When YBiRuO6 (P-31c) is calculated with r²SCAN, the volume is 13.4 Å³/atom. We ran r²SCAN on CsLiPuO3 (P2_1/m) and found that its volume is 18.0 Å³/atom. When Sr3BO5 (I4/mcm) is calculated with r²SCAN, the volume is 13.2 Å³/atom. When DyAsO (Imm2) is calculated with r²SCAN, the volume is 18.3 Å³/atom. When Ba3Al (Pnma) is calculated with r²SCAN, the volume is 51.3 Å³/atom. When Co2MoGa (Fm-3m) is calculated with r²SCAN, the volume is 12.6 Å³/atom. We ran r²SCAN on Ba3Ga4Al2 (C2/m) and found that its volume is 28.3 Å³/atom. When ZrNb4Mo5 (P4/mmm) is calculated with r²SCAN, the volume is 17.0 Å³/atom.